DFT-r2SCAN predicts that O at the symmetric [1-100] tilt grain boundary with (11-23) boundary plane in hcp Ru (substituting for Ru 0.6 Å from the boundary plane, one solute atom per 0.83 nm²) (remark: this method missed its lab check; the solute relaxes over 1 Å off that site) has an E_seg vs. interstitial solute in bulk Ru (E_seg < 0: segregation favored) of -0.97 eV.